DFT results

| compound | case | theory | remark | ¹⁷O quadrupolar coupling constant C_Q [MHz] |
|---|---|---|---|---|
| amorphous indium gallium zinc oxide with an atomic ratio of In:Ga:Zn = 3:1:2 | O atom (bonded to 2 In and 1 Ga; 2.76 Å from the defect) at interstitial H (charge +1; as a hydroxyl; nearest metals Zn at 2.5 Å, In at 2.5 Å, Zn at 2.7 Å, In at 2.8 Å and Ga at 3.5 Å) | LAK on r2SCAN geometries | such values missed their lab check; a learned potential made the glass; includes a lasting rearrangement of the glass | 4.58 |